{"formula": "ordered Zr0.5Ti0.5Se1.5Te0.5", "sg": "Cm, No. 8", "case": "-1% biaxial strain in the (100) plane", "xc": "r²SCAN+rVV10", "lattice parameter a [Å]": 14.17, "b-axis lattice constant [Å]": 3.692, "c-axis length [Å]": 6.404, "theoretical density [g/cm^3]": 5.568, "average nearest-neighbour interatomic distance [Å]": 2.618, "distance from selenium to the closest atom in its first coordination shell [Å]": 2.553}
{"formula": "ordered HgSe0.8Te0.2", "sg": "R3m, No. 160", "case": "-1.5% biaxial strain in the (0001) plane", "xc": "r²SCAN", "lattice parameter a [Å]": 4.369, "c-axis length [Å]": 55.05, "theoretical density [g/cm^3]": 7.918, "average nearest-neighbour interatomic distance [Å]": 2.680, "distance from tellurium to the closest atom in its first coordination shell [Å]": 2.789, "maximum distance from Te to its first-shell neighbors [Å]": 2.830}
{"formula": "Al4Cu2AgIr", "sg": "P3m1, No. 156", "case": "-1.6% uniaxial strain along [0001]", "xc": "r²SCAN", "lattice parameter a [Å]": 4.210, "c-axis length [Å]": 7.718, "theoretical density [g/cm^3]": 7.502, "average nearest-neighbour interatomic distance [Å]": 2.507, "distance from copper to the closest atom in its first coordination shell [Å]": 2.513, "maximum distance from Cu to its first-shell neighbors [Å]": 3.185}
{"formula": "ordered In0.25Ga0.5Al0.25Sb", "sg": "I-4, No. 82", "xc": "HSE06", "lattice parameter a [Å]": 6.249, "c-axis length [Å]": 12.47, "theoretical density [g/cm^3]": 5.237, "average nearest-neighbour interatomic distance [Å]": 2.681}